{"compound": "CsLiLu2O4", "space_group": "R3m", "method": "the learned potential PET-MAD, at its own relaxed structure and not DFT's", "volume in a learned potential, at its own relaxed structure [Å³ per atom]": 15.05, "formation energy in a learned potential, at its own relaxed structures [eV per atom]": -2.992, "energy above rivals in a learned potential, at its own relaxed structures [meV per atom]": 54}